Au substituting for Cd in KNaCdSnS4 (I-4) (1 in 4) was studied in HSEsol (remark: doubtful), where its computed widest gap in the density of states around E_F equals 1.093 eV.
Within PET-OMat-S (machine-learned potential), Ge substituting for Ga in Ga2Al4AsSb5 (Pmm2) (1 in 8) is found to have an energy of substitution of 0.80 eV.
Within BEEF-vdW, a (101̄0)-oriented slab of Mn₃Sn (about 9 Å thick, with Pb for the outermost Sn) is found to have an average DOS within approximately ±0.2 eV of the Fermi level of 1.224 states/eV per atom, a near-E_F spin polarization of 25.57 % and a largest single-site spin moment (m_max) of 2.209 μ_B.
SrCu₇O₁₂ (Im3̄, cubic) was studied in HSE06 hybrid DFT, where its average DOS within approximately ±0.4 eV of the Fermi level equals 0.210 states/eV per atom.
A Ge-on-Sn substitution in CaPd₄In₂Sn (R3̄m, rhombohedral) (14.3% Ge) was studied in r2SCAN meta-GGA, where its average DOS within approximately ±0.4 eV of the Fermi level equals 0.319 states/eV per atom.
Within DFT (PBEsol), a (1 0 0)-oriented surface of NbW₄Mo (Cmm2, orthorhombic) (9.5 Å film) is found to have a surface energy σ of 3.98 J/m^2.
ZrNbTa₂Ge₂ (P4mm, tetragonal) was studied in GAM, where its average DOS within approximately ±0.4 eV of the Fermi level equals 0.487 states/eV per atom.
Ta3MoIr8Co4 (Cm) was studied in HSE06 hybrid DFT, where its average DOS within approximately ±0.4 eV of the Fermi level equals 0.411 states/eV per atom and its energy of mixing ΔE_mix (reference states: TaIr₂Co and MoIr₂Co, both in space group Ama2) equals -4.464 meV per atom.
magnesium orthogermanate (Pbam, orthorhombic) was studied in MACE-MPA-0+D3(BJ) (machine-learned potential), where its formation energy equals -2.52 eV atom⁻¹.
Within SevenNet-l3i5 (machine-learned potential), a neutral vacant Te site (site 2 of 2) in Ta₂WSe₄Te₂ (P3m1, trigonal) (36-atom cell, from the pure elements) (remark: doubtful: it includes the strain energy of another functional's geometry) is found to have a formation energy E_f of 1.89 eV.
Ta3MoN4 (P2/m) was studied in DFT (PBEsol), where its cell parameter a equals 4.961 angstrom, its unit cell dimension b equals 2.889 angstrom, its unit-cell edge length c equals 5.800 angstrom, its volumetric mass density equals 13.88 g/cm³, its mean nearest-neighbour distance equals 2.202 angstrom and its conventional unit cell angle β equals 90.15 deg.
Within DFT-LDA, the (110) surface of ZrTiAg (P4/nmm) (9.8 Å film) is found to have an average DOS within approximately ±0.2 eV of the Fermi level of 1.261 states/eV per atom.
Within DFT (PBEsol), the (110) surface of Mg2RhAu (P4/mmm) (13.7 Å film) is found to have a computed VBM–CBM gap of 0.00 eV.
A Mn-on-Mo substitution in Ti₂MoPd (P4/mmm, tetragonal) (1 in 8) was studied in MS-PBEl, where its energy of substitution equals -0.13 eV.
A (1 1 0)-oriented surface of Zr₂NbAu (P4/mmm, tetragonal) (7.3 Å film) was studied in HSE03 (remark: doubtful: it includes the strain energy of another functional's geometry), where its surface energy σ equals 1.80 J/m^2.
Within r2SCAN meta-GGA, a (0 1 0)-oriented surface of Ca₂Ir₂InSn₃ (Cm, monoclinic) (4.3 Å film) is found to have a mean nearest-neighbour distance of 2.686 angstrom, a slab thickness between the outermost nuclei of 3.781 angstrom and a minimum nearest-neighbour distance of 2.607 angstrom.
Within DFT (PBEsol), MnPSe₄ (C2/m, monoclinic) (remark: doubtful: it includes the strain energy of another functional's geometry) is found to have a formation energy of -0.25 eV atom⁻¹.
Within PET-OMAD-S (machine-learned potential), a neutral vacant La site (site 2 of 4) in La₉AlSn₂ (P4/mmm, tetragonal) (24-atom cell, from the pure elements) is found to have a formation energy E_f of 1.19 eV.
A neutral Ga vacancy (site 3 of 4) in Ga8NAs7 (R3) (32-atom cell) was studied in DFT (PBEsol), where its computed E_LUMO − E_HOMO equals 0.000 eV.
Within DFT (PBEsol), a Pb-on-Ag substitution in ScAg₄ (I4/m, tetragonal) (6.25% Pb) is found to have an average DOS within approximately ±0.4 eV of the Fermi level of 0.343 states/eV per atom.
Within HSE06 hybrid DFT, Zr₅VRu₄ (P4/mmm, tetragonal) (remark: not the ground state; doubtful) is found to have an average DOS within approximately ±0.2 eV of the Fermi level of 0.477 states/eV per atom.
A (0 1 0)-oriented surface of Al₃BNP₃ (Cm, monoclinic) (8.7 Å film) was studied in HSE12, where its computed lowest direct bandgap equals 1.766 eV.
Within PET-OMat-S (machine-learned potential), PdCu₄ (C2/m, monoclinic) is found to have a modulus of rigidity (Hill average) of 46.98 GPa, a Hill Young's modulus E_H of 127.5 GPa, a c11 of 201.4 GPa, a c12 of 113.7 GPa, a c13 of 132.8 GPa and a c33 of 180.5 GPa.
TaAg₄ (I4/m, tetragonal) was studied in HSE06 hybrid DFT, where its computed VBM–CBM gap equals 0.00 eV.
Within HLE16, the (010) surface of CaLaAgTe3 (P21/m) (8.7 Å film) is found to have an E_vac − E_VBM of 6.14 eV.
Within DFT (PBEsol), a (0 0 1)-oriented surface of In₂SnO₅ (Cmcm, orthorhombic) (15.7 Å film) is found to have a CBM depth below vacuum of 5.47 eV.
Within r2SCAN meta-GGA, Sb substituting for Ca in CaLu2O4 (Cmcm) (1 in 4) is found to have a computed widest gap in the density of states around E_F of 2.079 eV and a computed E_LUMO − E_HOMO of 1.098 eV.
Within TM, a (112̄0)-oriented surface of Na₂LiCoH₆ (P3̄m1, trigonal) (10.0 Å film) (remark: doubtful: it includes the strain energy of another functional's geometry) is found to have a surface energy σ of 0.48 J/m^2.
USbBi (P4/nmm) was studied in PET-OMat-S (machine-learned potential), where its mean atomic volume equals 28.7 A^3/atom.
An Au-on-Hg substitution in Pd₅HgP (P4/mmm, tetragonal) (1 in 4) was studied in r2SCAN meta-GGA, where its energy of substitution equals 0.49 eV.
Within TM, a P-on-Se substitution (5-fold site) in barium triselenide (Cmcm, orthorhombic) (1 in 24) is found to have a net spin magnetisation per cell of 1 μ_B and a largest single-site spin moment (m_max) of 0.250 μ_B.
A (1 0 0)-oriented surface of tetragonal CsAgCl₂ (7.4 Å film) was studied in WC, where its CBM depth below vacuum equals 3.00 eV.